Task: estimate the revPBE result for LiMg6MnO8 (P4/mmm).
Answer: average DOS within approximately ±0.4 eV of the Fermi level 0.042 states/eV per atom, spin polarization P close to the Fermi level 57.95 % and largest single-site spin moment (m_max) 3.656 μ_B